compound	case	theory	remark	lowest eigenvalue of the elastic dipole tensor in charge state 0 (positive for lattice expansion) [eV]	middle principal value of the elastic dipole tensor Pij at q = 0 (positive = expands the crystal) [eV]	maximum eigenvalue of the elastic dipole tensor Pij for q = 0 (positive = expansive) [eV]
sapphire (Al2O3)	C_O–Ge_Al, ground-state configuration in each charge state	r²SCAN	the supercell may bias an open shell's anisotropy; not checked against measurements	7.2	12.3	14.2